Computed values

Formula & Symmetry & System & Functional & Remark & Result \\
\hline
CaB2S4 & I4/m & - & r²SCAN & doubtful & average electron effective mass 1.69 m0 \\
Ba3Ga4Ge2 & C2/m & biaxially strained by +1.5% in the (001) plane & GGA-PBEsol & - & cell volume per atom 28.1 A^3/atom \\
BaCaHgAs2 & Cmc21 & - & LAK & doubtful: it includes the strain energy of another functional's geometry & formation energy per atom -0.88 eV per atom \\
Ba2CoNiSb2 & P-6m2 & - & HSE & doubtful & formation energy per atom -0.70 eV per atom \\
YFeGe & P4/nmm & - & r²SCAN & doubtful: the cells may be in different spin or electronic states, so their differences needn't come from the stated change & DOS within ~0.2 eV of EF 0.816 states/eV per atom \\
MgCd2Hg2Te5 & Imm2 & - & evGW0@r²SCAN & - & computed smallest valence-to-conduction band gap at the same k-point 1.089 eV \\
FeRh3Al2 & P4/mmm & - & GGA-PBEsol & without LO-TO splitting & highest optical phonon frequency at Γ 383 cm-1 \\
KBiSn2O6 & R3 & - & HSE & - & photon energy at which the absorption coefficient reaches 10 μm⁻¹ 4.539 eV; reflectivity at 589 nm 11.90 %; refractive index at 589 nm 2.053; absorption index k at 589 nm 0.000; refractive index at 193 nm 2.223; absorption index k at 193 nm 0.787 \\
YRu & P63/mmc & - & r²SCAN-L & - & cell volume per atom 23.1 A^3/atom \\
Pb3CdS2Se2 & R3m & biaxially strained by -2.25% in the (11-20) plane & evGW0@r²SCAN & - & computed band gap 0.92 eV \\
MgScTa & I4mm & on the lattice of MgScZr & WC & - & DOS within ~0.2 eV of EF 0.992 states/eV per atom; ⟨vF⟩ 2.766 10⁵ m/s \\
MgIr2Sn2 & P-3m1 & - & r²SCAN & - & single-crystal elastic constant C33 293.6 GPa; single-crystal elastic constant C44 55.41 GPa; VRH Poisson's ratio 0.316; aggregate compressional wave velocity VP 4.375 km/s; polycrystalline shear wave velocity 2.268 km/s; elastic Debye temperature θD 284.2 K \\
Mg2HfGeO6 & R3 & uniaxially strained by +3.6% along [0001], zero transverse strain & r²SCAN & - & computed band gap 4.51 eV \\
Ta2Mo3C2N3 & P3m1 & - & DFT-LDA & - & computed band gap 0.00 eV \\
KLaS2 & R-3m & - & r²SCAN+SOC & - & average electron effective mass 0.66 m0 \\
CdTiSeO6 & P-31c & lattice parameters set to CdTiTeO6 values & HSE & - & computed smallest valence-to-conduction band gap at the same k-point 3.403 eV \\